Simulation summary

Hf2VNiSi4 [Pm] was studied in PBEsol, where its formation energy equals -0.49 eV atom⁻¹.

InBAlN3 [P21] (uniaxial strain ∥ [010]: -1.2%) was studied in PBEsol, where its first-shell B bond distance (max.) equals 1.634 Å and its average transverse strain equals 0.293 %.